## Sc$_3$As$_2$S, film, in (10-10) orientation,, ~10 Å slab cut parallel to the {211} planes of the cubic parent structure
EV93 results
density of states within about 0.2 eV of the Fermi energy: 0.814 states/eV per atom

## MoRhCo2 (P3m1), (11-20) surface, 8.0 Å film
DFT-PBEsol results
density of states within about 0.2 eV of the Fermi energy: 1.318 states/eV per atom
electron spin polarization in an energy window around E$_F$: -27.53 %
largest on-site spin moment: 1.930 μB

## WSi (P4/nmm), (001) surface, 11.2 Å film
HISS results
density of states within about 0.2 eV of the Fermi energy: 0.684 states/eV per atom

## Nb$_6$CN$_2$ (P-31m), (10-10) face, thickness t = 9.2 Å
vdW-DF3-opt2 results
density of states within about 0.2 eV of the Fermi energy: 0.696 states/eV per atom

## Zr$_2$TiAl$_3$ (P6$_3$/mmc), (10-10) face, thickness t = 14.0 Å
HSE03 results
density of states within about 0.2 eV of the Fermi energy: 0.805 states/eV per atom

## AuAl$_8$ (I4/mmm), (001) face, thickness t = 8.0 Å
HSE03 results
density of states within about 0.2 eV of the Fermi energy: 0.399 states/eV per atom

## UCuPO (P4/nmm), (100) surface, 3.7 Å film
rVV10 results
density of states within about 0.2 eV of the Fermi energy: 0.954 states/eV per atom
electron spin polarization in an energy window around E$_F$: 92.49 %
largest on-site spin moment: 1.613 μB

## Ni$_4$Zn, film, in (110) orientation,, ~12 Å slab cut parallel to the {210} planes of the cubic parent structure
DFT-PBEsol results
density of states within about 0.2 eV of the Fermi energy: 1.428 states/eV per atom
electron spin polarization in an energy window around E$_F$: -61.98 %
largest on-site spin moment: 0.556 μB

## MgGa$_5$ (C2/m)
DFT-PBEsol results
density of states within about 0.2 eV of the Fermi energy: 0.351 states/eV per atom
isotropic shear modulus μ (Hill approximation): 8.02 GPa
aggregate Young's modulus Y (VRH): 23.01 GPa
Poisson's ratio (Voigt–Reuss–Hill average): 0.434
longitudinal sound velocity v$_l$ (polycrystalline): 3.439 km s⁻¹
polycrystalline shear wave velocity: 1.178 km s⁻¹

## YNi2Ga, (11-20) film, about 12 Å thick (on the ordered crystal's own axes), with In for the outermost Ga
DFT-HSE06 results
density of states within about 0.2 eV of the Fermi energy: 0.530 states/eV per atom

## USi$_3$ (Pm-3m)
N12 results
density of states within about 0.2 eV of the Fermi energy: 0.818 states/eV per atom
average v$_F$: 3.945 10⁵ m/s

## MnRu2As (Fm-3m)
DFT-HSE06 results
density of states within about 0.2 eV of the Fermi energy: 0.397 states/eV per atom
electron spin polarization in an energy window around E$_F$: 85.61 %
largest on-site spin moment: 3.963 μB

## Sr$_2$Ca$_2$Mg (I4/mmm), (110) face, thickness t = 11.7 Å
r²SCAN+SOC results
density of states within about 0.2 eV of the Fermi energy: 1.032 states/eV per atom

## Y$_6$N$_5$F (C2/m), (010) face, thickness t = 5.2 Å
DFT-PBEsol results
density of states within about 0.2 eV of the Fermi energy: 0.694 states/eV per atom

## WCr$_2$ (P6$_3$/mmc), (10-10) face, thickness t = 12.4 Å
MS-B86bl results
density of states within about 0.2 eV of the Fermi energy: 1.140 states/eV per atom

## HgSnBi$_2$ (R-3m), (11-20) face, thickness t = 4.4 Å
r²SCAN+rVV10 results
density of states within about 0.2 eV of the Fermi energy: 0.150 states/eV per atom